Computed values

At the HSE12s level, Sb replacing Ge (Sb_Ge) (site 1 of 4) in LaYNi2Ge4 [C2] (1/16 substitution) shows a D(E) averaged from about 0.4 eV below to about 0.4 eV above EF of 0.332 states/eV per atom.
At the r2SCAN+rVV10 level, Bi replacing As (Bi_As) in Co3AsO8 [R-3m] (1/4 substitution) shows a D(E) averaged from about 0.4 eV below to about 0.4 eV above EF of 0.471 states/eV per atom, a degree of spin polarisation around EF of -78.10 %, a net spin magnetization integrated over the cell of 7.999 μB and a highest spin moment of any atom of 0.506 μB.